When an O atom (neighbours Zn at 1.99 Å (which has 4 O), In at 2.04 Å (4 O), In at 2.10 Å (5 O); 2.31 Å from the defect) at an O vacancy (charge +2; the missing O was bonded to 2 In, 1 Ga and 1 Zn; nearest metals In at 2.3 Å, Zn at 2.4 Å, In at 2.4 Å, Ga at 2.7 Å and Zn at 3.2 Å) in melt-quenched amorphous InGaZnO<sub>4</sub> (quench rate 3 K/ps) (1 eV broadening, energies calibrated against the measured ZnO peak) is calculated with LAK with a full core hole on r2SCAN geometries (remark: such values missed their lab check; a learned potential made the glass), the energy position of peak 5 of 5 in the O K-edge X-ray absorption near-edge structure is 543.3 eV.